First-principles data

Cr3U2Si (space group P63/mmc) was studied in PBEsol, where its calculated band gap equals 0.00 eV.
CoMgCl3I (space group P1) was studied in PET-OMat-S (machine-learned potential), where its formation energy equals -1.18 eV/atom.
Mo2CuZnO8 (space group P-1) (P = 16 GPa) was studied in HSE06, where its largest spin moment on one atom equals 0.735 μB.
P (phosphorus) (space group R-3m) was studied in rVV10, where its electron effective mass equals 0.45 m_e. Experimentally, P (black phosphorus, Cmce) has an electron mass of 0.12 m_e (single crystal, cyclotron mass, field perpendicular to bc plane, 10.4 meV, cyclotron resonance).
Within r²SCAN, Co2NiGe2 (space group P4/mbm) (P = 5 GPa) is found to have a volume of 11.6 Å³/atom.
ZnFe2Ti (space group P4/mmm) was studied in r²SCAN (remark: doubtful), where its formation energy equals -0.05 eV/atom.
Within HSE06, ordered GeS0.25Te0.75 (space group R3m) (remark: doubtful) is found to have a calculated smallest direct gap of 0.305 eV.
Within r2SCAN+rVV10, C3H12AlN (space group R3m) (remark: doubtful) is found to have a lattice constant c of 6.508 Å.